Computed values

crystal; symmetry; case; theory; Raman efficiency of the most intense line between 700 and 1400 cm⁻¹ [10⁻⁹ per cm and steradian]; Raman efficiency summed over all non-longitudinal modes between 700 and 1400 cm⁻¹ [10⁻⁹ per cm and steradian]; area of the dominant Raman band in the 700–1400 cm⁻¹ window normalised to the whole-spectrum area [%]; ω_max(Γ) without LO-TO splitting [cm-1]
MoO2F2; R3c; window: 700 1400; r²SCAN; 1112.4; 2066.5; 38; 1035